DFT results

According to revPBE, a (010)-oriented surface of ordered GaP0.4As0.6 in Cm (film thickness 5.9 Å) has an E_vac − E_CBM of 4.68 eV.
At the r2SCAN level, the (11-20) surface of GaAl2PAs2 in P3m1 (4.0 Å film) shows an E_vac − E_CBM of 3.66 eV.
According to rSCAN, a (100)-oriented surface of HfO2 in P42/nmc (film thickness 5.3 Å) has an E_vac − E_CBM of 1.92 eV. In the lab, HfO2 (phase not stated) shows an electron affinity of 2.7 eV.
At the HSE03 level, the (010) surface of TiSiO4 in Cmmm (15.7 Å film) shows an E_vac − E_CBM of 6.28 eV.